Within r²SCAN, Ca<sub>3</sub>N<sub>2</sub> (No. 155) is found to have a net magnetic moment μ of 0.0 μB/atom.
Within r2SCAN+rVV10, MgTe (No. 217) is found to have a density of 3.01 g/cm3, an energy relative to the most stable decomposition products of 158 meV/atom and an energy of cohesion of 3.03 eV/atom. In experiments on MgTe (phase not stated), the cohesive energy is 132 kcal/mol (four-coordinate structure). In experiments on MgTe (wurtzite, P63mc), the density is 3.85 g/cm³.
Within r²SCAN, VCrCo<sub>2</sub>Si<sub>2</sub> (No. 31) is found to have a bulk modulus of 161 GPa.
SrZnSn<sub>5</sub> (No. 12) was studied in r²SCAN, where its density equals 5.75 g/cm3, its energy relative to the most stable decomposition products equals 52 meV/atom, its energy of cohesion equals 3.02 eV/atom and its total DOS at the Fermi energy equals 0.12 per eV per atom.
Within r2SCAN+rVV10, RuInAs<sub>2</sub> (No. 14) (no spin) is found to have a formation energy of -0.3 eV/atom.
Cr<sub>2</sub>WSe<sub>5</sub> (No. 147) was studied in r2SCAN+rVV10 (remark: the magnetic order is undecided), where its largest atom-resolved magnetic moment equals 3.24 μB and its modulus of the electron spin polarization P(E<sub>F</sub>) equals 100 %.
Within r²SCAN, NiCoSe4 (P2/m) is found to have a largest atom-resolved magnetic moment of 1.17 μB, a magnetic polarization J of 0.11 T, a modulus of the electron spin polarization P(E<sub>F</sub>) of 98 % and an energy of the lowest non-ferromagnetic order relative to the ferromagnetic state of -24 meV per magnetic atom.
Within r²SCAN, tetragonal BaCoS<sub>2</sub> is found to have a net magnetic moment μ of 0.0 μB/atom.
CuMg9O10 (C2/m) was studied in r2SCAN+U, where its density equals 3.94 g/cm3 and its energy relative to the most stable decomposition products equals 21 meV/atom.
Within r²SCAN, a Fe<sub>5</sub>Si<sub>2</sub>B(1 0 1) slab (No. 140) is found to have an E<sub>vac</sub> − E<sub>F</sub> of 4.3 eV.
Within HSE, SrCaCl4F16 (P422) is found to have a calculated E<sub>g</sub> of 5.3 eV.
a KSb(1 0 1) slab (No. 14) was studied in r2SCAN+rVV10, where its surface energy equals 0.3 J m⁻².
Within r2SCAN+rVV10, Ti<sub>2</sub>(CN<sub>2</sub>)N<sub>2</sub> (No. 164) is found to have a density of 2.90 g/cm3, an energy relative to the most stable decomposition products of 301 meV/atom and an energy of cohesion of 6.14 eV/atom.
Within r²SCAN, Sn3Si (P-3) is found to have a density of 5.13 g/cm3, an energy relative to the most stable decomposition products of 68 meV/atom, an energy of cohesion of 3.54 eV/atom and a total DOS at the Fermi energy of 0.13 per eV per atom.
Within r2SCAN+rVV10, Pb3Se4 (C2/m) is found to have a calculated lowest direct bandgap of 0.68 eV.
Within r2SCAN+rVV10, CrFe<sub>3</sub>As<sub>3</sub> (No. 12) is found to have a largest atom-resolved magnetic moment of 3.01 μB, a magnetic polarization J of 1.23 T, a modulus of the electron spin polarization P(E<sub>F</sub>) of 1 % and an energy of the lowest non-ferromagnetic order relative to the ferromagnetic state of 16 meV per magnetic atom.